DFT results

GGA-PBEsol predicts that Cs2 H4 Pd1(100) surface (space group P4_2/mnm) (6.1 Å thick layer) has an IP of 4.15 eV.

HISS+SOC predicts that Ag1 Br6 Cs2 Cu1(100) surface (space group I4/mmm) (7.4 Å thick layer) has an IP of 7.28 eV.

HSE12 gives Cd1 In4 P4 Se1(11-20) surface (space group R3m) (6.3 Å thick layer) an IP of 5.81 eV.

HSE06 predicts that the (110) surface of RuB (space group I41md) (4.0 Å film) has an IP of 5.07 eV.